DFT results

Formula, Space group, Case, Functional, Remark, Result
Ir2 Nb3 Ru7, "P-4m2, No. 115", "neutral vacancy on the ruthenium sublattice (site 1 of 4), 48-atom cell, from the pure elements", PET-OMat-S (machine-learned potential), -, formation energy 2.08 eV
Al1 As2 Ga2 P1, "C2/m, No. 12", -, r²SCAN, -, length of lattice vector a 6.378 angstrom; cell length b 11.31 angstrom; c-axis lattice parameter 3.675 angstrom; ρ_calc 5.325 g/cm^3; mean NN distance 2.579 angstrom; average distance from Al to its 6 nearest neighbors 2.612 angstrom
Fe1 Ta1 Te2, "P3m1, No. 156", "ultrathin sheet, 1 layer", HSE06+D3(BJ), "doubtful: the cells may be in different spin or electronic states, so their differences needn't come from the stated change", EA 4.01 eV
C1 Co1 N2, "P63/mmc, No. 194", "neutral vacancy on the carbon sublattice, 32-atom cell", r²SCAN, -, N(E) within ~0.4 eV of E_F 0.328 states/eV per atom
In2 S1 Sn1, "I-42d, No. 122", "arsenic substituting for tin, 1 in 8", WC, doubtful: it includes the strain energy of another functional's geometry, substitution energy -0.18 eV
ordered FrZn0.5Cd0.5Sb, "Amm2, No. 38", -, r²SCAN, -, mean atomic volume 40.1 Å³/atom
Nb1 O4 W1, "I41md, No. 109", -, PET-OMat-S (machine-learned potential), doubtful: it relaxed to a cell whose proportions differ from the given one's by over 8%, bulk modulus 187 GPa
Ba1 Cd2, "Imma, No. 74", "lanthanum substituting for barium, 1 in 8", PET-OMat-S (machine-learned potential), -, substitution energy 0.17 eV